Task: estimate the PET-OMat-S (machine-learned potential) result for a sheet of VCrO2Br2.
Answer: mixing enthalpy ΔH_mix with respect to VOBr and CrOBr in the same 2D structure 1.177 meV atom⁻¹

Task: estimate the PET-OMat-S (machine-learned potential) result for a sheet of VCr3O4Br4.
Answer: mixing enthalpy ΔH_mix with respect to VOBr and CrOBr in the same 2D structure -0.167 meV atom⁻¹